DFT results

[HSE06@PBE] alpha-cristobalite SiO2 (P41212), (001) surface, 8.8 Å film: conduction band minimum below the vacuum level = 3.92 eV [expt.: SiO2 (amorphous): electron affinity 0.9 eV (300 K, approximate)]